Calculated properties

| compound | case | method | remark | result |
|---|---|---|---|---|
| the reaction AlFI2* → AlFI* + I* on Al-terminated NiAl(100) | - | optB88-vdW//rev-vdW-DF2 | the same calculation in rev-vdW-DF2 missed its lab check; no saddle, as the path falls straight to the products; the top lies below the separated reactants or products | barrier along the proposed path, relative to the adsorbed reactant -0.01 eV; maximum energy along the proposed reaction path, relative to the gas-phase reactant -3.06 eV |
| the reaction Ir(acac)* → Ir* + acac* on Ir(100) | acac: acetylacetonate | optB88-vdW//rev-vdW-DF2 | the same calculation in rev-vdW-DF2 missed its lab check; no saddle was found on the path | barrier along the proposed path, relative to the adsorbed reactant 0.72 eV |
| reaction Co(iPr-dad)* → Co* + iPr-dad* on Co/Si-terminated CoSi2(110) | iPr-dad: 1,4-diisopropyl-1,4-diazabutadiene | rev-vdW-DF2 | this method missed its lab check; no saddle was found on the path | barrier along the proposed path, relative to the adsorbed reactant 0.50 eV |
| elementary step O3* → O2* + O* on Cl-covered Ru(0001) with 5.9 preadsorbed Cl atoms per nm² | surface cell area 1.02 nm² | r2SCAN+rVV10//rev-vdW-DF2 | the same calculation in rev-vdW-DF2 missed its lab check on clean surfaces' barriers; an adsorbed state may be short-lived; it may split as it lands; no saddle, as the path falls straight to the products; the top lies below the separated reactants or products | barrier along the proposed path, relative to the adsorbed reactant -0.07 eV |
| reaction Mo(CH2CHCH2)Cp(CO)2* → Mo(cyclo[CCHCHCHCH])(CH2CHCH2)(CO)2* + H* on Mo(321) precovered with 10.8 NH per nm² | surface cell area 1.67 nm² | optB88-vdW//rev-vdW-DF2 | the same calculation in rev-vdW-DF2 missed its lab check on clean surfaces' barriers; an adsorbed state may be short-lived; it may split as it lands; the barrier may be far too high, as the top wasn't joined to the reactant; no saddle, as the path falls straight to the products | barrier along the proposed path, relative to the adsorbed reactant 0.74 eV |
| reaction Mo(NH3)Cp2* → Mo(NH3)(Cp)* + (Cp)* on Mo/N-terminated β-Mo2N(001) | - | RPBE//rev-vdW-DF2 | an adsorbate's ring lies on the surface, and has nearly left its metal; the barrier may be far too high, as the path may not begin at the reactant's lowest pose; no saddle was found on the path; the top lies below the separated reactants or products | barrier along the proposed path, relative to the adsorbed reactant -0.03 eV |
| cleavage of Si3H8* into SiH3SiHSiH3* and H* on the (111) face of Ni/Si-terminated NiSi predosed with 0.6 iPr-dad per square nanometre | 1.54 nm² cell, iPr-dad: 1,4-diisopropyl-1,4-diazabutadiene | rev-vdW-DF2 | this method missed its lab check on clean surfaces' barriers; an adsorbed state may be short-lived; getting through the layer probably has a higher barrier; no saddle, as the path falls straight to the products; the top lies below the separated reactants or products | barrier along the proposed path, relative to the adsorbed reactant -0.05 eV |
| reaction CO* → C* + O* on Al-terminated D023-ZrAl3(110) | - | RPBE//rev-vdW-DF2 | no saddle was found on the path | barrier along the proposed path, relative to the adsorbed reactant 0.67 eV; maximum energy along the proposed reaction path, relative to the gas-phase reactant 0.02 eV |
| reaction HfCp(NH)Cl3* → Hf(HCl)CpNCl2* on Hf/N-terminated HfN(100) | - | optB88-vdW//rev-vdW-DF2 | the same calculation in rev-vdW-DF2 missed its lab check; probably too high; no saddle, and the path may rise further | barrier along the proposed path, relative to the adsorbed reactant 3.11 eV |
| elementary step AlI3* → AlI2* + I* at the Al/Rh-terminated (110) surface of RhAl | - | rev-vdW-DF2 | this method missed its lab check; it probably has a faster way to split; no saddle, as the path falls straight to the products; the top lies below the separated reactants or products | barrier along the proposed path, relative to the adsorbed reactant -0.03 eV |
| reaction Al(C2H5)3* → Al(C2H5)2* + C2H5* on Al-terminated θ-CuAl2(001) precovered with 1.1 iPr-amd per nm² | 1.83 nm² cell, iPr-amd: N,N'-diisopropylacetamidinate | RPBE//rev-vdW-DF2 | the surface itself rearranges; the layer rearranges into a higher form than its reference, and a lower one may exist; no saddle was found on the path; the reactant is unbound in this method, so this means little | barrier along the proposed path, relative to the adsorbed reactant 0.02 eV |
| the reaction SiH3CH3* → SiH2CH3* + H* on Si-terminated TaSi2(10-12) precovered with 7.9 CH3O per nm² | 1.53 nm² cell | r2SCAN+rVV10//rev-vdW-DF2 | the same calculation in rev-vdW-DF2 missed its lab check on clean surfaces' barriers; the surface itself rearranges; the layer rearranges into a lower form than its reference; an adsorbed state may be short-lived; it may split as it lands; the layer has a lower arrangement that the search missed; counts from the reactant's rearranged layer; the top may be too high, as its layer is in a higher form than the reactant's; the search may have missed a lower arrangement of the layer; may include a further rebuilding of the surface; the barrier may be far too high, as the top wasn't joined to the reactant; no saddle, as the path falls straight to the products | barrier along the proposed path, relative to the adsorbed reactant 0.07 eV |
| surface reaction Si3H8_ad → SiH3SiH2SiH2_ad + H_ad on Si-terminated NbSi2(10-12) in the presence of 6.5 coadsorbed Br per nm² | surface cell area 1.53 nm² | RPBE//rev-vdW-DF2 | the surface itself rearranges; an adsorbed state may be short-lived; the layer rearranges into a higher form than its reference, and a lower one may exist; the barrier may be far too high, as the top wasn't joined to the reactant; getting through the layer probably has a higher barrier; no saddle, as the path falls straight to the products; the reactant is unbound in this method, so this means little | barrier along the proposed path, relative to the adsorbed reactant 1.05 eV |
| elementary step BH2* + * → BH* + H* on Pt(111) | - | rev-vdW-DF2 | this method missed its lab check; no saddle was found on the path | barrier along the proposed path, relative to the adsorbed reactant 0.00 eV |
| Rh(CH2CHCH2)(CO)2* → Rh(CH2CHCH2)(CO)* + CO* on CH2CHCH2-precovered Rh(111) (2.0 CH2CHCH2/nm²) | surface cell area 1.01 nm² | RPBE//rev-vdW-DF2 | no saddle, as the path falls straight to the products; the top lies below the separated reactants or products | barrier along the proposed path, relative to the adsorbed reactant -0.01 eV; maximum energy along the proposed reaction path, relative to the gas-phase reactant -1.23 eV |
| the reaction SiFI* → SiF* + I* on Si/Ti-terminated Ti5Si3(0001) | - | rev-vdW-DF2 | this method missed its lab check; the program warned about an electronic state; the barrier may be far too high, as the top wasn't joined to the reactant; no saddle, as the path falls straight to the products | barrier along the proposed path, relative to the adsorbed reactant 0.69 eV |